crystal & space group & method & result \\
\hline
Ba$_{3}$Cu$_{3}$Sc$_{3}$InO$_{12}$ & I222, orthorhombic & r2SCAN shifted to the HSE06 gap & long-wavelength refractive index 2.02; optical dielectric constant 4.10; optical constant n at 589 nm 2.08; long-wavelength Δn 0.007; birefringence at 589 nm 0.004; Abbe number V$_{d}$ 25 \\
Hg$_{2}$SIBr & C2/m, monoclinic & r2SCAN+rVV10 shifted to the HSE06 gap & long-wavelength refractive index 2.39; optical dielectric constant 5.70; optical constant n at 589 nm 2.63; long-wavelength Δn 0.268; birefringence at 589 nm 0.306; direct optical absorption onset E$_{onset}$ at 1 μm⁻¹ 2.27 eV \\
ordered Mg$_{0.5}$Hg$_{0.5}$Se & Cm, monoclinic & r2SCAN+rVV10 shifted to the HSE06 gap & long-wavelength refractive index 2.76; optical dielectric constant 7.60; optical constant n at 589 nm 3.16; long-wavelength Δn 0.819; birefringence at 589 nm 1.225; direct optical absorption onset E$_{onset}$ at 1 μm⁻¹ 1.67 eV \\
BaPd$_{2}$Se$_{4}$ & P2$_{1}$/m, monoclinic & r2SCAN+rVV10 shifted to the HSE06 gap & long-wavelength refractive index 3.27; optical dielectric constant 10.7; optical constant n at 589 nm 4.39; long-wavelength Δn 0.226; birefringence at 589 nm 0.337; direct optical absorption onset E$_{onset}$ at 1 μm⁻¹ 1.44 eV \\
KTbP$_{2}$O$_{7}$·2H$_{2}$O & P2$_{1}$/c, monoclinic & r2SCAN shifted to the HSE06 gap & long-wavelength refractive index 1.56; optical dielectric constant 2.43; optical constant n at 589 nm 1.57; long-wavelength Δn 0.017; birefringence at 589 nm 0.017; Abbe number V$_{d}$ 77 \\
C6H16Br4Cu2N2 & P21/c & r2SCAN+rVV10 shifted to the HSE06 gap & long-wavelength refractive index 1.79; optical dielectric constant 3.19; optical constant n at 589 nm 1.82; long-wavelength Δn 0.044; birefringence at 589 nm 0.054; Abbe number V$_{d}$ 31 \\
LuNpO$_{4}$ & R$\bar{3}$m, rhombohedral & r2SCAN shifted to the HSE06 gap & long-wavelength refractive index 2.27; optical dielectric constant 5.13; optical constant n at 589 nm 2.37; long-wavelength Δn 0.096; birefringence at 589 nm 0.077; direct optical absorption onset E$_{onset}$ at 1 μm⁻¹ 2.77 eV \\
HfNb(PO4)3 & R3c & r2SCAN shifted to the HSE06 gap & long-wavelength refractive index 1.72; optical dielectric constant 2.97; optical constant n at 589 nm 1.76; long-wavelength Δn 0.011; birefringence at 589 nm 0.013; Abbe number V$_{d}$ 29 \\
Co$_{2}$V$_{2}$O$_{5}$(SeO$_{3}$)$_{2}$ & P2$_{1}$/m, monoclinic & r2SCAN+U shifted to the HSE06 gap & long-wavelength refractive index 2.11; optical dielectric constant 4.45; optical constant n at 589 nm 2.20; long-wavelength Δn 0.195; birefringence at 589 nm 0.228; Abbe number V$_{d}$ 15 \\
Cs$_{2}$CaPuO$_{6}$ & Fm$\bar{3}$m, cubic & r2SCAN shifted to the HSE06 gap with spin–orbit coupling & long-wavelength refractive index 2.12; optical dielectric constant 4.48; optical constant n at 589 nm 2.24; direct optical absorption onset E$_{onset}$ at 1 μm⁻¹ 2.03 eV; computed absorption edge offset above E$_{g}$ 0.00 eV; direct optical absorption onset E$_{onset}$ at 10 μm⁻¹ 3.72 eV \\
CsReCl$_{4}$ & Ama2, orthorhombic & r2SCAN+rVV10 shifted to the HSE06 gap & long-wavelength refractive index 2.17; optical dielectric constant 4.73; optical constant n at 589 nm 1.83; long-wavelength Δn 0.139; birefringence at 589 nm 0.522; direct optical absorption onset E$_{onset}$ at 1 μm⁻¹ 1.83 eV \\
Cs$_{6}$Fe$_{3}$Br$_{14}$ & P1, triclinic & r2SCAN+U+rVV10 shifted to the HSE06 gap & long-wavelength refractive index 1.79; optical dielectric constant 3.22; optical constant n at 589 nm 1.92; long-wavelength Δn 0.020; birefringence at 589 nm 0.073; direct optical absorption onset E$_{onset}$ at 1 μm⁻¹ 2.13 eV \\
C$_{14}$H$_{18}$N$_{2}$O$_{5}$Zn & C2/c, monoclinic & r2SCAN+rVV10 shifted to the HSE06 gap & long-wavelength refractive index 1.74; optical dielectric constant 3.03; optical constant n at 589 nm 1.77; long-wavelength Δn 0.222; birefringence at 589 nm 0.249; Abbe number V$_{d}$ 32 \\
SrP$_{4}$ & P2$_{1}$/c, monoclinic & r2SCAN+rVV10 shifted to the HSE06 gap & long-wavelength refractive index 2.81; optical dielectric constant 7.91; optical constant n at 589 nm 3.27; long-wavelength Δn 0.304; birefringence at 589 nm 0.801; direct optical absorption onset E$_{onset}$ at 1 μm⁻¹ 1.59 eV \\
CsScSnI$_{6}$ & P312, trigonal & r2SCAN+rVV10 shifted to the HSE06 gap & long-wavelength refractive index 2.08; optical dielectric constant 4.33; optical constant n at 589 nm 2.24; long-wavelength Δn 0.117; birefringence at 589 nm 0.212; Abbe number V$_{d}$ 6.3 \\
CaMoO$_{3}$(SeO$_{3}$) & P$\bar{1}$, triclinic & r2SCAN shifted to the HSE06 gap & long-wavelength refractive index 2.08; optical dielectric constant 4.32; optical constant n at 589 nm 2.15; long-wavelength Δn 0.131; birefringence at 589 nm 0.162; Abbe number V$_{d}$ 21 \\
Li$_{4}$PbNiO$_{6}$ & C2, monoclinic & r2SCAN+U shifted to the HSE06 gap & long-wavelength refractive index 2.27; optical dielectric constant 5.13; optical constant n at 589 nm 2.42; long-wavelength Δn 0.121; birefringence at 589 nm 0.141; Abbe number V$_{d}$ 9.7 \\
ScMoO$_{4}$Cl & C2/m, monoclinic & r2SCAN shifted to the HSE06 gap & long-wavelength refractive index 1.89; optical dielectric constant 3.56; optical constant n at 589 nm 1.94; long-wavelength Δn 0.018; birefringence at 589 nm 0.020; Abbe number V$_{d}$ 25 \\
Ga$_{2}$ZrCl$_{6}$ & P2$_{1}$/c, monoclinic & r2SCAN+rVV10 shifted to the HSE06 gap & long-wavelength refractive index 2.06; optical dielectric constant 4.26; optical constant n at 589 nm 2.16; long-wavelength Δn 0.043; birefringence at 589 nm 0.066; Abbe number V$_{d}$ 15 \\
Na3Ba2SrAs2P & Amm2 & r2SCAN+rVV10 shifted to the HSE06 gap & long-wavelength refractive index 2.74; optical dielectric constant 7.50; optical constant n at 589 nm 3.37; long-wavelength Δn 0.006; birefringence at 589 nm 0.139; direct optical absorption onset E$_{onset}$ at 1 μm⁻¹ 1.75 eV \\
AgCd5Cl12 & C2/m & r2SCAN+rVV10 shifted to the HSE06 gap & long-wavelength refractive index 1.93; optical dielectric constant 3.72; optical constant n at 589 nm 2.06; long-wavelength Δn 0.179; birefringence at 589 nm 0.344; direct optical absorption onset E$_{onset}$ at 1 μm⁻¹ 1.67 eV \\
KTlCuBr$_{4}$ & P2$_{1}$/m, monoclinic & r2SCAN+rVV10 shifted to the HSE06 gap & long-wavelength refractive index 2.23; optical dielectric constant 4.97; optical constant n at 589 nm 3.23; long-wavelength Δn 0.598; birefringence at 589 nm 2.841; direct optical absorption onset E$_{onset}$ at 1 μm⁻¹ 1.47 eV \\
Cs$_{3}$AcV$_{2}$O$_{8}$ & P$\bar{3}$m1, trigonal & r2SCAN shifted to the HSE06 gap & long-wavelength refractive index 1.82; optical dielectric constant 3.32; optical constant n at 589 nm 1.86; long-wavelength Δn 0.033; birefringence at 589 nm 0.034; Abbe number V$_{d}$ 32 \\
Rb$_{2}$NaYCl$_{6}$ & P2$_{1}$/c, monoclinic & r2SCAN+rVV10 shifted to the HSE06 gap & long-wavelength refractive index 1.64; optical dielectric constant 2.70; optical constant n at 589 nm 1.66; long-wavelength Δn 0.003; birefringence at 589 nm 0.003; Abbe number V$_{d}$ 46 \\
SmBS3 & Pna21 & r2SCAN shifted to the HSE06 gap & long-wavelength refractive index 2.47; optical dielectric constant 6.10; optical constant n at 589 nm 2.60; long-wavelength Δn 0.097; birefringence at 589 nm 0.113; Abbe number V$_{d}$ 14 \\
C$_{2}$H$_{3}$K$_{2}$O$_{5}$P & P2$_{1}$/c, monoclinic & r2SCAN+rVV10 shifted to the HSE06 gap & long-wavelength refractive index 1.58; optical dielectric constant 2.48; optical constant n at 589 nm 1.59; long-wavelength Δn 0.055; birefringence at 589 nm 0.057; Abbe number V$_{d}$ 67 \\
YBO$_{3}$ & Pnma, orthorhombic & r2SCAN shifted to the HSE06 gap & long-wavelength refractive index 1.74; optical dielectric constant 3.03; optical constant n at 589 nm 1.76; long-wavelength Δn 0.047; birefringence at 589 nm 0.049; Abbe number V$_{d}$ 60 \\
YInTeS & R3m, rhombohedral & r2SCAN+rVV10 shifted to the HSE06 gap & long-wavelength refractive index 3.00; optical dielectric constant 8.98; optical constant n at 589 nm 3.52; long-wavelength Δn 0.237; birefringence at 589 nm 0.485; direct optical absorption onset E$_{onset}$ at 1 μm⁻¹ 2.54 eV \\
Cs$_{4}$(HSeO$_{4}$)$_{2}$(H$_{3}$AsO$_{4}$)(SeO$_{4}$) & P2$_{1}$, monoclinic & r2SCAN shifted to the HSE06 gap & long-wavelength refractive index 1.60; optical dielectric constant 2.56; optical constant n at 589 nm 1.61; long-wavelength Δn 0.031; birefringence at 589 nm 0.033; Abbe number V$_{d}$ 59 \\
Ba$_{2}$CaSnTe$_{4}$ & P2/m, monoclinic & r2SCAN+rVV10 shifted to the HSE06 gap & long-wavelength refractive index 2.78; optical dielectric constant 7.75; optical constant n at 589 nm 3.21; long-wavelength Δn 0.068; birefringence at 589 nm 0.149; direct optical absorption onset E$_{onset}$ at 1 μm⁻¹ 2.47 eV \\
C$_{10}$H$_{5}$F$_{4}$MnO$_{2}$ & P$\bar{1}$, triclinic & r2SCAN+rVV10 shifted to the HSE06 gap & long-wavelength refractive index 1.78; optical dielectric constant 3.16; optical constant n at 589 nm 1.82; long-wavelength Δn 0.099; birefringence at 589 nm 0.111; Abbe number V$_{d}$ 30 \\
BaGeSe$_{2}$ & C2/c, monoclinic & r2SCAN+rVV10 shifted to the HSE06 gap & long-wavelength refractive index 2.65; optical dielectric constant 7.03; optical constant n at 589 nm 3.02; long-wavelength Δn 0.308; birefringence at 589 nm 0.359; direct optical absorption onset E$_{onset}$ at 1 μm⁻¹ 2.27 eV \\